Within r2SCAN, a single additional Cd atom in MoN (No. 62) (Mo-site kick-out, with the displaced Mo kept in the cell) is found to have a Cd Bader charge of 0.91 e, a Cd magnetic moment of 0 μB, an Ω_rel of 29.0 Å³, a closest Cd-N contact of 2.27 Å and a closest Cd-Mo contact of 2.77 Å.